Computed values

The etch step (*O)3SiF + HF(g) + HF(g) → (*O)2SiF2 + *OH + HF(g) (HF breaking the Si-O back bond, with a second HF as the proton's relay) on α-quartz SiO₂(101̄0) with 7.6 vicinal silanols per nm² (simulation cell of 1.31 nm²) was studied in transition-state theory on rev-vdW-DF2//r2SCAN+rVV10 (remark: r2SCAN+rVV10 missed its lab check on barriers; a lower path may exist; the reference surface relaxed to a lower form), where its log₁₀ of the surface reaction rate constant k (s⁻¹) from the adsorbed state at 25 °C equals -22.6, its log₁₀ of the surface reaction rate constant k (s⁻¹) from the adsorbed state at 250 °C equals -7.9 and its log₁₀ of the surface reaction rate constant k (s⁻¹) from the adsorbed state at 600 °C equals -0.1.